When CaAsF in Cmcm is calculated with HSE (remark: doubtful: the k-mesh, or the interpolation on it, may be too coarse), the near-Fermi-level density of states (DOS, window half-width ≈ 0.2 eV) is 0.125 states/eV per atom.